DFT results

Task: estimate the r2SCAN meta-GGA result for the (001) surface of TaSiAs (space group P4/nmm).
Answer: γ_surf 0.56 J/m²

Task: estimate the r2SCAN meta-GGA result for hexagonal Al2 C2 Y1 (space group P63/mmc).
Answer: compression modulus 140 GPa

Task: estimate the r2SCAN+rVV10 result for orthorhombic Cd2 Se1 Te2 Zn1 (space group Cmc21).
Answer: compression modulus 49 GPa

Task: estimate the r2SCAN+rVV10 result for orthorhombic Ge1 S2 Sc4 (space group Cmcm).
Answer: density 3.90 g cm⁻³, energy relative to competing phases 30 meV atom⁻¹, atomization energy per atom 5.43 eV atom⁻¹ and DOS at EF 0.64 per eV per atom

Q: What does r2SCAN meta-GGA give for a (10-10) slab of hexagonal Al3 Pm1 (space group P63/mmc)?
A: The E_vac − EF is 3.15 eV.

Q: What does r2SCAN meta-GGA give for a (001) slab of tetragonal Ni3 P3 Y1 (space group I4/mmm) (remark: on (001), next to P)?
A: The r²SCAN co-adsorption energy of adjacent H2S fragments is -1.11 eV.

Q: What does r2SCAN meta-GGA give for tetragonal C1 O1 Zr2 (space group I41/amd)?
A: The average volume per atom is 12.6 Å³/atom.

Task: estimate the r2SCAN meta-GGA result for the (131) surface of Ta5B6 (space group Cmmm).
Answer: γ_surf 2.95 J/m²

Q: What does r2SCAN+rVV10 give for Gd3IrTe2 (space group P21/m)?
A: The average volume per atom is 27.6 Å³/atom.

Q: What does r2SCAN meta-GGA give for monoclinic Nb1 O4 Y1 (space group P2/c)?
A: The compression modulus is 162 GPa.

Task: estimate the r2SCAN+rVV10 result for monoclinic Na3 O6 Pr2 Y1 (space group C2/c).
Answer: average volume per atom 14.8 Å³/atom

Q: What does r2SCAN+rVV10 give for orthorhombic Al1 F6 H1 Sr2 (space group Pnma)?
A: The G-modulus is 19 GPa and the elastic modulus (E) is 52 GPa.

Task: estimate the r2SCAN meta-GGA result for monoclinic N4 Ti1 Zr5 (space group Cm).
Answer: density 6.61 g cm⁻³, energy relative to competing phases 37 meV atom⁻¹, atomization energy per atom 6.82 eV atom⁻¹ and DOS at EF 0.39 per eV per atom

Q: What does r2SCAN meta-GGA give for hexagonal O8 W3 Zr1 (space group P63mc)?
A: The average volume per atom is 12.3 Å³/atom.

Q: What does r2SCAN meta-GGA give for triclinic Mo1 Na4 O5 (space group P-1)?
A: The density is 3.58 g cm⁻³, the energy relative to competing phases is -84 meV atom⁻¹ and the atomization energy per atom is 4.47 eV atom⁻¹.

Task: estimate the r2SCAN meta-GGA result for cubic Th1 W2 (space group Fd-3m).
Answer: magnetization M 0.00 μ_B/atom